Computed values

At the SG4 level, In4GeSb2Te (I-42m) shows a bulk modulus K of 43 GPa.

According to PBEsol, Fe3In2Si4 (Cmcm) has a bulk modulus K of 159 GPa.

According to HSE06, NbPt2 (Immm) has a bulk modulus K of 272 GPa.

At the PET-MAD-S 1.6 (machine-learned potential) level, monoclinic C3La2Mo2 (C2/m) shows a bulk modulus K of 110 GPa.

According to PET-OMat-S (machine-learned potential), triclinic Mn2Pd3Pt3 (P1) (remark: doubtful) has a bulk modulus K of 128 GPa.

At the HSE06 level, rhombohedral Ca2LaO6Ta (R-3) shows a bulk modulus K of 135 GPa.

According to SevenNet-l3i5 (machine-learned potential), tetragonal CuLa2LiO2S2 (P-4m2) has a bulk modulus K of 77 GPa.

According to PET-OMat-S (machine-learned potential), orthorhombic Pd3Ta (Pmmn) (constrained to the TaNi3 lattice) has a bulk modulus K of 603 GPa.